DFT results

Within ωB97M-V//ωB97X-D3(BJ), the appearance of F⁺ from gaseous TaOF3 under electron impact (co-products: TaOF2 + 2 e⁻) (remark: not checked against measurements) is found to have a 0 K thermochemical limit for the reaction of 23.96 eV.
the appearance of F⁺ from gaseous AlF2Cl under electron impact (co-products: AlFCl + 2 e⁻) was studied in PBE0-D3(BJ)//ωB97X-D3(BJ) (remark: not checked against measurements), where its 0 K thermochemical limit for the reaction equals 23.77 eV.
Within B2GP-PLYP-D3(BJ)//ωB97X-D3(BJ), the gas-phase dissociative ionization e⁻ + SnCl3(OSiMe3) → SnCl3⁺ + OSiMe3 + 2 e⁻ (remark: not checked against measurements) is found to have a 0 K thermochemical limit for the reaction of 12.67 eV.
electron-impact ion-pair formation from gas-phase IrCl2(OH) yielding IrCl2⁺ and OH⁻ was studied in B2GP-PLYP-D3(BJ)//ωB97X-D3(BJ) (remark: not checked against measurements; a ground state's spin is unsure), where its 0 K thermochemical limit for the reaction equals 10.84 eV.
Within B2GP-PLYP-D3(BJ)//ωB97X-D3(BJ), the gas-phase electron-impact dissociative ionization e + IrH(CO)4 → IrH(CO)3⁺ + CO + 2e (remark: not checked against measurements) is found to have a 0 K thermochemical limit for the reaction of 10.01 eV.
the dipolar dissociation (DD) channel e⁻ + VOCl → O⁻ + [VCl]⁺ + e⁻ (gas phase) was studied in B2GP-PLYP-D3(BJ)//ωB97X-D3(BJ) (remark: not checked against measurements), where its 0 K thermochemical limit for the reaction equals 12.68 eV.
Within ωB97M-V//ωB97X-D3(BJ), CF3⁻ formation from gaseous OCH2CF3 by electron-induced dipolar dissociation with loss of HCHO⁺ (parent molecule: 2,2,2-trifluoroethoxyl radical) (remark: not checked against measurements) is found to have a 0 K thermochemical limit for the reaction of 9.81 eV.
H-atom loss on electron ionization of gaseous IrO2H2 (products: IrO2H⁺ + H + 2 e⁻) was studied in CCSD(T)//ωB97X-D3(BJ) (remark: not checked against measurements; some of this molecule's thresholds have a large triples correction), where its 0 K thermochemical limit for the reaction equals 12.52 eV.
the gas-phase dissociative ionization e⁻ + CuCp(PF3) → Cu(PF3) + Cp⁺ + 2 e⁻ was studied in r2SCAN-D4//ωB97X-D3(BJ) (remark: not checked against measurements), where its 0 K thermochemical limit for the reaction equals 12.12 eV.
the gas-phase dissociative ionization e⁻ + TeBr → Te + Br⁺ + 2 e⁻ was studied in r2SCAN-D4//ωB97X-D3(BJ) (remark: not checked against measurements), where its 0 K thermochemical limit for the reaction equals 14.15 eV.
Within B2GP-PLYP-D3(BJ)//ωB97X-D3(BJ), the gas-phase dissociative electron attachment e⁻ + Ta(iPr)Cl4 → TaCl4 + iPr⁻ (remark: not checked against measurements) is found to have a 0 K thermochemical limit for the reaction of 2.57 eV.
the gas-phase dissociative ionization e⁻ + SiF3(hfac) → SiF2(hfac)⁺ + F + 2 e⁻ (hfac: hexafluoroacetylacetonato) was studied in ωB97M-V//ωB97X-D3(BJ) (remark: not checked against measurements), where its 0 K thermochemical limit for the reaction equals 12.43 eV.